LDA predicts that Zr3TiO (space group Pm-3m, no. 221) has a D(E) averaged from about 0.2 eV below to about 0.2 eV above EF of 0.811 states/eV per atom.

HSEsol predicts that Ba4BiTe2Br (space group I4/mmm, no. 139) has a theoretical Eg of 0.9 eV.

TM predicts that KYO2 (space group P63/mmc) has a formation energy from the elements of -2.9 eV atom⁻¹.

r²SCAN predicts that Be2Cd2Se3S (space group Cm, no. 8) has a harmonic mean of the directional hole effective masses of 0.411 m_e.